a free-standing (111) film of 5 cation layers cut from cubic P-43m HfO2, with 2 H2O taken up on each face per 44 Å² cell / r²SCAN+rVV10 (remark: not checked against measurements; the film left that phase as it relaxed, and what it became depends on the search; sensitive to the arrangement of H) / effective coordination number in cation layer 1, counted from the surface with the higher vacuum level 6.3 / effective coordination number in cation layer 2, counted from the surface with the higher vacuum level 6.5 / effective coordination number in cation layer 3, counted from the surface with the higher vacuum level 6.5 / effective coordination number in cation layer 4, counted from the surface with the higher vacuum level 6.3 / effective coordination number in cation layer 5, counted from the surface with the higher vacuum level 6.0
a free-standing (111) film of 8 cation layers cut from non-polar orthorhombic (Pbcn) ZrO2, indexed on a 5.0 × 5.6 × 5.2 Å cell, bare / r²SCAN+rVV10 (remark: not checked against measurements; the Pbcn crystal isn't quite a minimum; it may have no barrier to the lower form; only metastable) / CN_eff (cation layer 1 from the surface, two-face average) 4.9 / CN_eff (cation layer 2 from the surface, two-face average) 5.8 / CN_eff (cation layer 3 from the surface, two-face average) 5.8 / CN_eff (cation layer 4 from the surface, two-face average) 5.8
slab model of the orthorhombic Pca21 Hf₀.₅Zr₀.₅O₂ (011) surface (free-standing, 12 cation layers), 1 O²⁻ per 75 Å² in excess on the positive surface with an equal deficit on the negative surface, 1×2 cell, Hf and Zr occupying alternate planes, polar along c / r²SCAN+rVV10 (remark: not checked against measurements) / CN_eff (cation layer 1 from the polarization's positive face) 5.2 / CN_eff (cation layer 2 from the polarization's positive face) 6.7 / CN_eff (cation layer 3 from the polarization's positive face) 6.9 / CN_eff (cation layer 4 from the polarization's positive face) 6.8 / CN_eff (cation layer 5 from the polarization's positive face) 6.8 / CN_eff (cation layer 6 from the polarization's positive face) 6.8
free-standing α-PbO₂-type (Pbcn) TiO₂(100) slab with 5 cation layers, indices in the a, b, c = 4.5, 5.5, 4.9 Å setting, adsorbate-free / r²SCAN+rVV10 (remark: not checked against measurements) / CN_eff (cation layer 1 from the surface, two-face average) 4.5 / CN_eff (cation layer 2 from the surface, two-face average) 5.8 / CN_eff (cation layer 3 from the surface, two-face average) 5.7